First-principles data

Calculations on Th₆Sb₃AsP₂ in C2/m, monoclinic with r2SCAN+rVV10 yield a formation energy of -1.40 eV atom⁻¹.

Calculations on Ga₃PdY in I4̄m2, tetragonal with r²SCAN yield a formation energy of -0.72 eV atom⁻¹.

With r2SCAN+rVV10, we obtain for AgBSe₂ in P1̄, triclinic a formation energy of -0.05 eV atom⁻¹.

Calculations on ZnMnLa₄ in C2/m, monoclinic with r²SCAN yield a formation energy of -0.06 eV atom⁻¹.

With r2SCAN+rVV10, we obtain for CuAg₂Br₂Cl in Cmc2₁, orthorhombic a formation energy of -0.45 eV atom⁻¹.

Calculations on NpTl₃Se₄ in C2/c, monoclinic with r2SCAN+rVV10 yield a formation energy of -0.86 eV atom⁻¹.

Calculations on PuAgCsCl₅ in C2/c, monoclinic with r2SCAN+rVV10 yield a formation energy of -1.97 eV atom⁻¹.

With r²SCAN, we obtain for Mg2PtCu in Fm-3m a formation energy of -0.53 eV atom⁻¹.

With r²SCAN, we obtain for IrRh₄V in Cmmm, orthorhombic a formation energy of -0.33 eV atom⁻¹.

With r²SCAN, we obtain for Pt₂Ba₇Na₃ in Cmmm, orthorhombic a formation energy of -0.38 eV atom⁻¹.

Calculations on WSe₄Cl in P1̄, triclinic with r2SCAN+rVV10 yield a formation energy of -0.44 eV atom⁻¹.

With r²SCAN, we obtain for CuRhY₂ in P4/mmm, tetragonal a formation energy of -0.54 eV atom⁻¹.